First-principles data

[PET-OMat-S (machine-learned potential)] HfV3C4 (Pmm2): volume = 12.5 Å³/atom
[GGA-PBEsol] V2RuNiSn2 (I-42d): lowest optical phonon at the zone centre (negative if imaginary) = 79.13 cm⁻¹
[HSE] Cs2AlVTe4 (C2): mean electron mass = 1.77 m_e
[vdW-DF2] Ge5S2Se3 (I4/mmm): hole mass (harmonic mean over directions) = 0.119 m_e